DFT results

DFT-HSE06 run on bixbyite indium(III) oxide [Ia-3], Ag_{In}, charge -1, spin 1/2, on the In site with 6 O at a mean 2.19 Å, about C2 symmetry, nucleus: In with 6 O at 2.15 to 2.23 Å, 3.34 Å from the atom with the most spin, mean of 2 alike finished: NQCC of ¹¹⁵In = -101 MHz, asymmetry parameter of the electric-field-gradient (EFG) tensor = 0.89, spin-up minus spin-down electron count in the atom's Voronoi cell = -0.002 electrons, site-projected net spin of s character (PAW sphere) = -0.002 electrons, site-projected net spin of p character (PAW sphere) = -0.001 electrons